Calculated properties

* polar orthorhombic (Pca21) Hf0.75Zr0.25O2 with Ge on 6.25% of the cation sites, unstressed, one Hf23Zr7Ge2O64 SQS, uniform polarization inversion, SA-type oxygen displacement across the cation planes, Pbcm structure on the path: HSE06 on r2SCAN+rVV10 geometries (remark: not checked against measurements) polarization switching barrier 203.6 meV per formula unit
* polar orthorhombic (Pca21) ZrO2 with uncompensated vacancies on 1.56% of the O sites, (001) film at 0% biaxial strain, Zr32O63 cell, uniform polarization reversal through the tetragonal structure: GGA-PBEsol (remark: not checked against measurements) polarization switching barrier 43.4 meV per formula unit, energy of the switched state relative to the initial state, with the dopant sites unchanged 0.1 meV per formula unit, Ps along c (ΔP/2) 55.4 μC cm⁻²
* polar orthorhombic (Pca21) Hf0.5Zr0.5O2 with uncompensated vacancies on 3.12% of the O sites, (111) film at 0% biaxial strain, one quasi-random Hf16Zr16O62 cell, uniform polarization reversal through the tetragonal structure: DFT-LDA (remark: not checked against measurements) polarization switching barrier 62.1 meV per formula unit, energy of the switched state relative to the initial state, with the dopant sites unchanged 0.7 meV per formula unit, Ps along c (ΔP/2) 59.1 μC cm⁻²
* Pca2₁ ZrO2 with 6.25% Lu on cation sites, compensated by vacancies on 1.56% of O sites, (001)-oriented film at +2% epitaxial strain, biaxial, one Zr30Lu2O63 special quasirandom structure, uniform switching through the t-phase: r2SCAN+rVV10 (remark: not checked against measurements; the tetragonal structure is no minimum here, so the path may pass by others) polarization switching barrier 32.4 meV per formula unit, energy of the switched state relative to the initial state, with the dopant sites unchanged 7.7 meV per formula unit, Ps along c (ΔP/2) 41.8 μC cm⁻²